Simulation summary

Calculations on AuCuO2 (P63/mmc) with DFT-r2SCAN yield a density of states within about 0.4 eV of the Fermi energy of 0.324 states/eV per atom, a DOS spin polarization near E_F of -14.03 % and a largest atomic spin magnetic moment of 0.899 Bohr magnetons. Calculations on a neutral v_S center (site 1 of 3) in Pt4S3Te5 (P3m1) (36-atom cell) with TASK yield a density of states within about 0.4 eV of the Fermi energy of 0.340 states/eV per atom.